Computed values

Crystal & System & Theory & Remark & Standard Gibbs energy change at 25 °C [kJ/mol] \\
\hline
aqueous conversion of [Sc(H3SiO4)2(H2O)4]⁺ (octahedral, singlet, ligand bound by 2 O, protonated at O ×6) to [Sc(H3SiO4)2(H2O)5]⁺ (pentagonal bipyramidal, singlet, ligand bound by 2 O, protonated at O ×6) & balanced by liquid water; ligand, in any protonation state: silicate & PBE0-D3(BJ)/SMD//B3LYP-D4 with no outer waters & not checked against measurements & 21.3 \\
aqueous conversion of [Zr(C2H3O2)2(H2O)4]²⁺ (dodecahedral, singlet, ligand bound by 4 carboxyl O) to [Zr(C2H3O2)2(H2O)5]²⁺ (tricapped trigonal prismatic, singlet, ligand bound by 4 carboxyl O) & balanced by liquid water; ligand, in any protonation state: acetate & r²SCAN-D4/SMD//B3LYP-D4 with no outer waters & not checked against measurements & 12.7 \\